Task: estimate the DFT-PBEsol result for Ta2MoIr in P4/mmm.
Answer: density of states N(E) averaged over approximately E_F ± 0.2 eV 0.619 states/eV per atom, mean Fermi velocity ⟨v_F⟩ 4.740 10⁵ m/s, Hill-averaged shear modulus G_H 93.48 GPa, Hill-averaged Young's modulus 251.4 GPa, elastic modulus C11 373.1 GPa and elastic modulus C12 239.3 GPa

Task: estimate the DFT (LDA) result for RbBi2 in Fd-3m (with the lattice vectors of CsBi2) (remark: doubtful).
Answer: density of states N(E) averaged over approximately E_F ± 0.2 eV 0.698 states/eV per atom

Task: estimate the AM05 result for TaMoPd2 in Cmmm.
Answer: density of states N(E) averaged over approximately E_F ± 0.2 eV 0.715 states/eV per atom and mean Fermi velocity ⟨v_F⟩ 4.095 10⁵ m/s

Task: estimate the DFT-r2SCAN result for CaRu2Ge2 in I4/mmm.
Answer: density of states N(E) averaged over approximately E_F ± 0.2 eV 0.401 states/eV per atom, direction-averaged Drude plasma frequency 2.952 eV, basal-plane Drude plasma energy ħω_p 3.259 eV, intraband plasma energy for polarisation parallel to the c axis 2.212 eV, directionally averaged resistivity–mean free path product 24.81 10⁻¹⁶ Ω m² and in-plane ρ_0 × λ (⊥ c) 20.66 10⁻¹⁶ Ω m²

Q: What does DFT-r2SCAN give for ZrTaSi in P-62m?
A: The density of states N(E) averaged over approximately E_F ± 0.2 eV is 0.895 states/eV per atom.

Q: What does DFT (LDA) give for RhCuGa2 in I-4m2?
A: The density of states N(E) averaged over approximately E_F ± 0.2 eV is 0.238 states/eV per atom and the mean Fermi velocity ⟨v_F⟩ is 7.989 10⁵ m/s.

Q: What does SCAN give for L1₁-ordered PtCu (biaxially strained by +4.5% in the (11-20) plane, cell otherwise fixed)?
A: The density of states N(E) averaged over approximately E_F ± 0.2 eV is 0.446 states/eV per atom and the mean Fermi velocity ⟨v_F⟩ is 7.348 10⁵ m/s.

Q: What does HISS+SOC give for InGaTe in P3m1 (uniaxially strained by +2% along [0001])?
A: The density of states N(E) averaged over approximately E_F ± 0.2 eV is 0.253 states/eV per atom, the mean Fermi velocity ⟨v_F⟩ is 8.612 10⁵ m/s, the energy difference ΔE with respect to the unstrained lattice is 0.662 meV atom⁻¹ and the uniaxial normal stress (compression negative) is 0.316 GPa.

Task: estimate the DFT-HSE06 result for LaSn2 in Fd-3m (with the lattice vectors of LaIn2).
Answer: density of states N(E) averaged over approximately E_F ± 0.2 eV 0.773 states/eV per atom

Task: estimate the DFT-PBEsol result for ZrNb3C3 in R3m.
Answer: density of states N(E) averaged over approximately E_F ± 0.2 eV 0.469 states/eV per atom

Q: What does DFT (LDA) give for MgHf2Au3 in P4/mmm?
A: The density of states N(E) averaged over approximately E_F ± 0.2 eV is 0.779 states/eV per atom.

Q: What does LDA+SOC give for SrLiCu2 in R-3m (remark: doubtful)?
A: The density of states N(E) averaged over approximately E_F ± 0.2 eV is 0.367 states/eV per atom.

Q: What does PBEsol+SOC give for Rb2VBr4I2 in C2/m?
A: The density of states N(E) averaged over approximately E_F ± 0.2 eV is 0.726 states/eV per atom, the largest local magnetic moment (spin contribution) is 1.150 Bohr magnetons and the maximum absolute local orbital moment is 0.097 Bohr magnetons.

Task: estimate the rVV10 result for Ge3S4Te2 in P-3m1 (with the lattice vectors of Hf3S4Te2).
Answer: density of states N(E) averaged over approximately E_F ± 0.2 eV 0.672 states/eV per atom

Q: What does DFT-r2SCAN give for ZrWSi in P-62m?
A: The density of states N(E) averaged over approximately E_F ± 0.2 eV is 0.970 states/eV per atom.

Task: estimate the HSEsol+SOC result for TaTi3CN in Imm2.
Answer: density of states N(E) averaged over approximately E_F ± 0.2 eV 0.285 states/eV per atom

Q: What does v2-sregTM give for WRu3Si2 in P4/mmm?
A: The density of states N(E) averaged over approximately E_F ± 0.2 eV is 0.356 states/eV per atom.

Task: estimate the r2SCAN+rVV10 result for α-Sr2VO4 in I4/mmm (+3% isotropic strain within the (001) plane).
Answer: density of states N(E) averaged over approximately E_F ± 0.2 eV 0.467 states/eV per atom, spin polarization P close to the Fermi level 99.85 % and largest local magnetic moment (spin contribution) 0.993 Bohr magnetons

Task: estimate the r2SCAN+SOC result for PtAg5 in Cmmm.
Answer: density of states N(E) averaged over approximately E_F ± 0.2 eV 0.257 states/eV per atom

Task: estimate the DFT-HSE06 result for CaAl2La in Fm-3m.
Answer: density of states N(E) averaged over approximately E_F ± 0.2 eV 0.555 states/eV per atom, mean Fermi velocity ⟨v_F⟩ 5.887 10⁵ m/s, Hill-averaged shear modulus G_H 32.59 GPa, Hill-averaged Young's modulus 79.14 GPa, elastic modulus C11 66.16 GPa and elastic modulus C12 36.14 GPa

Q: What does DFT (LDA) give for L12 MnNi3 in Pm-3m?
A: The density of states N(E) averaged over approximately E_F ± 0.2 eV is 1.051 states/eV per atom, the mean Fermi velocity ⟨v_F⟩ is 2.595 10⁵ m/s, the spin polarization P close to the Fermi level is 0.90 % and the largest local magnetic moment (spin contribution) is 3.391 Bohr magnetons.
Experiment gives it an ordered moment of 3.2 μB (for Mn, ordered alloy).

Task: estimate the DFT-PBEsol result for Ni2CuAl in Pmmm.
Answer: density of states N(E) averaged over approximately E_F ± 0.2 eV 0.344 states/eV per atom, mean Fermi velocity ⟨v_F⟩ 5.467 10⁵ m/s, Hill-averaged shear modulus G_H 75.45 GPa, Hill-averaged Young's modulus 199.5 GPa, direction-averaged Drude plasma frequency 5.458 eV and directionally averaged resistivity–mean free path product 10.66 10⁻¹⁶ Ω m²

Task: estimate the r2SCAN+SOC result for MgCuGa in P-62m (with the lattice vectors of MgCuAl).
Answer: density of states N(E) averaged over approximately E_F ± 0.2 eV 0.302 states/eV per atom

Q: What does optB88-vdW give for LaYPS in R3m?
A: The density of states N(E) averaged over approximately E_F ± 0.2 eV is 0.359 states/eV per atom and the mean Fermi velocity ⟨v_F⟩ is 6.539 10⁵ m/s.